B2GP-PLYP-D3(BJ)//ωB97X-D3(BJ) predicts that gaseous RuMe(CO) (name: carbonyl(methyl)ruthenium) (remark: not checked against measurements) has a vertical IE of 7.75 eV, an ionization energy (adiabatic) of 7.64 eV and an E(neutral) − E(anion) with both at the neutral equilibrium geometry of 1.29 eV.
r²SCAN-D4//ωB97X-D3(BJ) gives gaseous AlPhCl (name: chloro(phenyl)aluminium) (remark: not checked against measurements) a vertical IE of 7.73 eV, an ionization energy (adiabatic) of 6.90 eV, an E(neutral) − E(anion) with both at the neutral equilibrium geometry of 1.12 eV, an EA (adiabatic) of 1.57 eV and a VDE of the anion of 1.96 eV.
PBE0-D3(BJ)//ωB97X-D3(BJ) predicts that gaseous SnMe2(vinyl) (name: dimethyl(vinyl)tin) (remark: not checked against measurements) has a vertical IE of 7.10 eV, an ionization energy (adiabatic) of 6.25 eV, an E(neutral) − E(anion) with both at the neutral equilibrium geometry of 0.97 eV, an EA (adiabatic) of 1.60 eV and a VDE of the anion of 2.09 eV.
r²SCAN-D4//ωB97X-D3(BJ) predicts that gaseous AlCl2(NMe2) (name: dichloro(dimethylamido)aluminium) (remark: this method's mean absolute error is over its lab check's limit) has a vertical IE of 8.63 eV.